First-principles data

According to r²SCAN, a Ga vacancy near the interface of Si3N4 on the polar faces of Al0.25Ga0.75N (interface 1 (Si3N4 against metal-polar (0001) Al0.25Ga0.75N), 5.8 Å into Al0.25Ga0.75N, bonded to 4 N) (remark: one site in one model; a metastable level in HSE06; the defect moves or rebonds away from this site; a broken-symmetry spin state; the same calculation in HSE06 missed its lab check) has a thermodynamic charge transition level ε(+2/+1) referenced to the Al0.25Ga0.75N valence band maximum of 1.38 eV.